Simulation summary

amorphous SiO<sub>2</sub> bearing OH, reconstructed and then loaded with 4.1 HF per square nanometre, recoil ejection of SiF2(OH) from the surface, SiF<sub>2</sub>(OH) with 1 Si-O bond to the surface given a translational kick straight out along the normal, its Si starting 2.76 Å under the highest atom, in a 1.45 nm² cell at 0 K
functional: r²SCAN
remark: a learned potential made the glass
interatomic distance in the Si–O bond to the surface before momentum transfer: 1.60 angstrom
pre-kick Si-O bond length in the group: 1.62 angstrom
average length of the Si-F bonds within the group before the kick: 1.58 angstrom
pre-kick O-H bond length in the group: 1.00 angstrom
net Bader charge on the group before the kick: 0.78 e
Bader partial charge on the recoil silicon atom before it is kicked: 3.25 e